DFT results

aqueous reaction of the HF2⁻ ion with Hf(OH)3-NHHf(OH)3 (a model cluster for the oxidised surface of hafnium nitride) that breaks the Hf–N bond, 3 added explicit waters, c(etchant) = 1 mol/L, via initial addition of the new group to the metal by r2SCAN-D4/SMD//B3LYP-D4 (remark: this method missed its lab check; includes the metal's uptake of water; the metal may hold too few waters; forms with a further bridge, which can be much lower, were left out) -> Gibbs energy of the reactant complex relative to the separated reactants (25 °C) -151.7 kJ/mol, Gibbs energy of the first transition state relative to the separated reactants (Hf-F forms, 25 °C) -135.1 kJ/mol, Gibbs energy of the intermediate relative to the separated reactants (with the bond whole and a new group other than water on the metal, 25 °C) -197.2 kJ/mol, Gibbs energy of the second transition state relative to the separated reactants (Hf-N breaks, 25 °C) -147.6 kJ/mol, Gibbs energy of the product complex relative to the separated reactants (25 °C) -262.3 kJ/mol